clean m-ZrO2(-111) surface with an adsorbed Ru_2 cluster, most stable structure located, not reacted with the substrate by rev-vdW-DF2 (remark: the same calculation in r2SCAN+rVV10 missed its lab check) -> formation energy per metal atom (reference: bulk metal) 3.35 eV, Eb = (E_slab + n E_atom − E_cluster/slab)/n 3.81 eV
4-atom Au cluster on Ru(0001), with a full layer of H in fcc hollows, most stable structure located, not reacted with the substrate by PBEsol (remark: the same calculation in r2SCAN+rVV10 missed its lab check) -> formation energy per metal atom (reference: bulk metal) 0.81 eV, Eb = (E_slab + n E_atom − E_cluster/slab)/n 2.93 eV
3-atom Rh cluster on CH3-terminated Si(111), with one CH3 per top-layer Si atom, most stable structure located, not reacted with the substrate by r2SCAN+rVV10 (remark: this method missed its lab check; may include a change of the surface itself) -> formation energy per metal atom (reference: bulk metal) 3.30 eV, Eb = (E_slab + n E_atom − E_cluster/slab)/n 2.49 eV
Ru_6/β-Mo2N(001) (bare surface), most stable structure located, not reacted with the substrate by RPBE (remark: the same calculation in r2SCAN+rVV10 missed its lab check; a larger cell may hold a lower, longer shape) -> formation energy per metal atom (reference: bulk metal) 1.15 eV, Eb = (E_slab + n E_atom − E_cluster/slab)/n 4.83 eV
a 2-atom Co cluster on monolayer MoSe2, lowest form found, unreacted with the surface by r2SCAN+rVV10 (remark: this method missed its lab check; an atom lies within the surface; rests on an intact structure that is metastable against reacting with the surface; the flat form isn't level; the reference is hcp Co, though this method puts fcc lower) -> formation energy per metal atom (reference: bulk metal) 2.57 eV
a 2-atom Co cluster on bare TaC(100), lowest form found, unreacted with the surface by r2SCAN+rVV10 (remark: this method missed its lab check; its magnetic state differs between methods; the reference is hcp Co, though this method puts fcc lower) -> formation energy per metal atom (reference: bulk metal) 1.29 eV
Ti5 on S-deficient monolayer MoS2 (freestanding, one S vacancy per 16 top S sites), most stable structure located, not reacted with the substrate by PBEsol (remark: the same calculation in r2SCAN+rVV10 missed its lab check; rests on an intact structure that is metastable against reacting with the surface; the flat form isn't level) -> formation energy per metal atom (reference: bulk metal) 1.01 eV, Eb = (E_slab + n E_atom − E_cluster/slab)/n 4.81 eV
Cu_3 cluster on the bare TiN(111) surface with Ti as the outermost layer, most stable structure located, not reacted with the substrate by PBEsol (remark: the same calculation in r2SCAN+rVV10 missed its lab check; the slab's magnetism may be an artefact) -> formation energy per metal atom (reference: bulk metal) 0.03 eV, Eb = (E_slab + n E_atom − E_cluster/slab)/n 4.05 eV
a 5-atom W cluster on β-Si3N4(10-10) with 4.5 NH2 and 4.5 NH per nm², lowest form found, unreacted with the surface by r2SCAN+rVV10 (remark: this method missed its lab check; rests on an intact structure that is metastable against reacting with the surface) -> formation energy per metal atom (reference: bulk metal) 3.50 eV, Eb = (E_slab + n E_atom − E_cluster/slab)/n 4.85 eV, splitting energy into 3-atom + 2-atom adsorbed clusters 6.67 eV
Co_3 cluster adsorbed on Cu(111), most stable structure located, not reacted with the substrate by r2SCAN+rVV10 (remark: this method missed its lab check; the reference is hcp Co, though this method puts fcc lower) -> formation energy per metal atom (reference: bulk metal) 1.39 eV
clean m-HfO2(-111) surface with an adsorbed Co_3 cluster, most stable structure located, not reacted with the substrate by r2SCAN+rVV10 (remark: this method missed its lab check; the reference is hcp Co, though this method puts fcc lower) -> formation energy per metal atom (reference: bulk metal) 1.91 eV
a 5-atom Pd cluster on α-cristobalite SiO2(101) with 4.9 single silanols per nm², lowest form found, unreacted with the surface by r2SCAN+rVV10 (remark: this method missed its lab check; may include a change of the surface itself; the program warned about an electronic state; this method wrongly makes the bulk metal magnetic) -> formation energy per metal atom (reference: bulk metal) 2.04 eV
Co_6 cluster on the clean Ta-terminated θ-TaN(0001) surface, most stable structure located, not reacted with the substrate by r2SCAN+rVV10 (remark: this method missed its lab check; the program warned about an electronic state; the slab's magnetism may be an artefact; the reference is hcp Co, though this method puts fcc lower) -> formation energy per metal atom (reference: bulk metal) 0.01 eV
3-atom Mo nanocluster on the (100) face of Si0.5Ge0.5 (2×1 reconstruction, each dimer atom bearing one hydrogen atom), lowest-energy motif found, surface reactions not excluded by PBEsol (remark: the same calculation in r2SCAN+rVV10 missed its lab check; an atom lies within the surface; it reacts with the surface, and a lower structure may well be missing) -> formation energy per metal atom (reference: bulk metal) 1.85 eV, Eb = (E_slab + n E_atom − E_cluster/slab)/n 5.27 eV
Co_2 cluster adsorbed on Ag(111), most stable structure located, not reacted with the substrate by r2SCAN+rVV10 (remark: this method missed its lab check; the reference is hcp Co, though this method puts fcc lower) -> formation energy per metal atom (reference: bulk metal) 2.07 eV
Pd_6 cluster adsorbed on Co(0001), most stable structure located, not reacted with the substrate by RPBE (remark: the same calculation in r2SCAN+rVV10 missed its lab check; a larger cell may hold a lower, longer shape; this method wrongly makes the bulk metal magnetic) -> formation energy per metal atom (reference: bulk metal) -0.03 eV